First-principles data

1. CsTaTe3 (P63/mmc), (10-10) surface, 20.7 Å film: PET-OMat-S (machine-learned potential) γ_surf 0.0 J m⁻²
2. Sc5InN6 (100) surface (#12), 4.8 Å thin film: PBE (remark: doubtful: it includes the strain energy of another functional's geometry) γ_surf 2.9 J m⁻²